[RPBE//r2SCAN+rVV10] (101)-oriented alpha-cristobalite SiO2 with a silanol number of 4.9 OH/nm2 (all single silanols), reaction O-BF2* + H2O → O-BF(OH)* + HF (co-reactant's ligand exchange; following O-H* + BF3 → O-BF2* + HF; the grafted B is bonded to one O of the surface), 1.63 nm² surface cell (remark: r2SCAN+rVV10 missed its lab check on barriers): reaction barrier with respect to the adsorbed initial state = 0.74 eV, E_TS relative to the separated reactants = 0.33 eV, E_a,rev (from adsorbed products) = 0.46 eV, overall barrier for reaction and desorption, taken as the largest uphill energy difference from any earlier to any later state = 0.74 eV
[rev-vdW-DF2//r2SCAN+rVV10] H-terminated Ge(110) (one H per surface Ge atom), etch step (*Ge)(*GeH)2GeCl + H2O(g) → (*Ge)(*GeH)GeCl(OH) + *GeH2 (H2O breaking the Ge-Ge chain bond), 1.36 nm² supercell (remark: r2SCAN+rVV10 missed its lab check on barriers): activation energy E_a with respect to the adsorbed reactant state = 2.40 eV, barrier height relative to the separated reactants = 2.17 eV, back-reaction barrier = 0.92 eV